amorphous Ga-Zn-O with Ga:Zn = 5:1, O atom (bonded to 3 Ga at 1.78 to 1.92 Å), defect-free, quenched sample 5 / LAK on r2SCAN geometries (remark: such values missed their lab check; a learned potential made the glass) / ¹⁷O NMR quadrupolar coupling parameter C_Q: 4.18 MHz
first transition state in the aqueous cleavage of the Hf-O bond of Hf(OH)3-OY(OH)2(H2O) (a cluster model of doped or mixed HfO2) by H2O2 (keeping its O-O bond), 3 further explicit waters, etchant at 1 mol/L, a path on which the metal first binds the new group; at this point: Hf-O forms and H transfer / B3LYP-D4/C-PCM / r(Hf–O_leaving): 2.128 Å / imaginary-mode frequency ν_i (magnitude): 54 cm-1 / internuclear distance of the nascent Hf–O bond: 3.406 Å / angle between the incoming and leaving groups at the reaction center: 76 degrees